DFT results

formula	case	method	remark	log10 uptake rate on Cu(111) minus log10 uptake rate on SiO2 at 150 °C
clean Cu(111) compared with amorphous SiO2 with an OH density of 4.1 nm⁻²	initial uptake of isopropoxodimethylaluminium after the inhibitor acetic acid (100 Pa; a full layer wherever it stays), precursor gas at 10 Pa	transition-state theory on rev-vdW-DF2//r²SCAN+rVV10 (no better than guessing on published processes)	this method missed its lab check on sticking probabilities; first steps on ideal surfaces, not a film's selectivity; one patch of a glass that a learned potential made; the reference surface relaxed to a lower form; the slab has a lower form; this approach missed its lab check on selectivity; uptake on Cu(111) is rough; uptake on SiO2 may be too low	-4.3